Computed values

| Formula | Space group | Functional | Result |
|---|---|---|---|
| Sr2YPd3Sb4 | #115 | r²SCAN+rVV10 | calculated band gap 0.00 eV |
| K3YTa2O8 | #164 | DFT (r2SCAN) | hole mass (in the ab plane) 4.4 m_e; hole mass (along c) 4.5 m_e |